Calculated properties

| formula | space group | system | method | mean atomic volume [Å³/atom] |
|---|---|---|---|---|
| SrLa2P2Cl2 | Cc | +0.5% isotropic strain within the (001) plane | PBE | 27.4 |
| ordered LaAl0.5Ga0.5Se3 | P4/mmm | - | PBEsol | 23.6 |
| zinc silicon nitride | P-6m2 | P = 3 GPa | r2SCAN+D3(BJ) | 11.1 |
| SnWSeTe3 | P3m1 | at 2 GPa | rev-vdW-DF2 | 25.9 |
| Cu3ZnO4 | Pmm2 | - | vdW-DF-cx | 10.7 |
| ordered In0.5Ga0.5P0.25Sb0.25As0.5 | C2 | P = 2 GPa | PBE+D3 | 26.0 |
| InScZnO4 | R3m | +3% uniaxial strain along [1-100] | MACE-MPA-0+D3(BJ) (machine-learned potential) | 12.9 |
| ordered Sn0.4Ge0.2Si0.4 | Imm2 | uniaxially strained by -1.2% along [100] | GFN1-xTB (tight binding) | 26.3 |